Formula & Space group & System & Theory & Bulk modulus [GPa] \\
\hline
Au$_3$Ho & C2/m & - & r²SCAN & 119 \\
SnCu$_2$SrSe$_4$ & Ama2 & - & r²SCAN & 43 \\
AuLi$_3$Na$_2$Sb$_2$ & P6$_3$/mmc & - & r²SCAN & 29 \\
MnCr$_2$WB$_4$ & Imm2 & no spin & PBE & 309 \\
Ti$_2$HgCBi$_2$ & P6$_3$/mmc & - & r²SCAN & 48 \\
RhTc$_3$ & Pmm2 & - & r²SCAN & 320 \\
BeAlB2 & R3m & - & r²SCAN & 131 \\
PdMg$_3$ & Pnma & - & PBE & 55 \\
InNi$_2$Ti$_2$ & P4/mbm & - & r²SCAN & 151 \\
NaTl$_3$Se$_2$O$_6$ & P$\bar{3}$m1 & - & r2SCAN+rVV10 & 39 \\
In$_6$Cd$_2$Rh$_9$Ba$_2$ & R$\bar{3}$m & - & r²SCAN & 116 \\
MgIn3 & P4/mmm & - & PBE & 36 \\